Simulation summary

Compound & Symmetry & Theory & m*_DOS (electrons) [m_e] & Effective DOS Nc (T = 300 K) [cm⁻³] & CB1–CB2 separation within the CBM spin channel [eV] & Hole effective mass [m_e] & m*_DOS,h [m_e] & Effective density of states in the valence band at room temperature [cm⁻³] \\
\hline
copper osmium fluoride CuOsF7 & Imma & r²SCAN & 7.6 & 5.3e+20 & 0.48 & 5.2 & 7.1 & 4.8e+20 \\